Computed values

Compound & Symmetry & System & Theory & Remark & Workfunction [eV] \\
\hline
Pd6SnSb2 & P-62m & (10-10) surface, 12.9 Å film & MS-PBEl & - & 4.48 \\
Hf₃Rh₂PdGaAl₂ & Amm2 & (010) face, 18.6 Å thick film & hybrid DFT (HSE06) & - & 4.20 \\
Au2Ag7Ga2 & C2/m & (010) surface, 12.0 Å film & hybrid DFT (HSE06) & - & 4.33 \\
yttrium bismuth selenide Y₆BiSe₅ & C2/m & (010) face, 18.4 Å thick film & HISS & - & 2.72 \\
intermetallic RhGa₃ & P4₂/mnm & (100) face, 16.2 Å thick film & r2SCAN+SOC & - & 4.62 \\
Nb2Se3 & P3m1 & sheet, 1 layer & DFT (r2SCAN) & doubtful & 5.28 \\
intermetallic Zn₂Ga₂Al₃ & C2/m & (100) face, 11.4 Å thick film & DFT-PBEsol & - & 4.25 \\
zirconium titanium germanide Zr₂Ti₃Ge₄ & P2₁/c & (010) face, 13.8 Å thick film & DFT (r2SCAN) & - & 3.33 \\
intermetallic BaCaPb & P4/nmm & (101) face, 4.4 Å thick film & rev-vdW-DF2 & - & 2.45 \\
ordered Hf₀.₇₅Ti₀.₂₅P & - & (11-20) slab, around 7 Å in thickness & DFT-PBEsol & - & 4.16 \\
lanthanum rhodium palladium silicide LaRhPdSi₂ & I-4m2 & (100) face, 6.2 Å thick film & DFT (r2SCAN) & - & 3.78 \\
Fe2Co2Ni & I4mm & (100) surface, 3.7 Å film & HSEsol & doubtful: the run may have ended in a false, metastable or unconverged electronic or spin state & 3.87 \\